Crystal  Space group  Theory  Remark  Mixing enthalpy with respect to C2/m HfZrSSe3 and C2/m HfTiSSe3 [meV/atom]
ordered Hf0.5Zr0.25Ti0.25S0.5Se1.5  Cm  DFT (r2SCAN)  doubtful: it includes the strain energy of another functional's geometry  3.505